Q: What does r2SCAN+rVV10 give for the reaction Si-N + CH3OH → Si-OCH3 + H-N of one molecule with one Si-N bond in vitreous Si2N2O (at one 1.72 Å bond picked for a low transition state, with the attacked Si bonded to 1 O and 3 N, and the leaving N to 3 Si at angles of 87° and 122° to the bond, with the molecule beside it, before it reacts) (remark: a learned potential made the glass)?
A: The distance from the attacked Si to the leaving N is 1.73 Å, the distance from the attacked Si to the molecule's O is 2.04 Å, the distance from the molecule's O to the transferred H is 0.99 Å and the distance from the leaving N to the transferred H is 3.43 Å.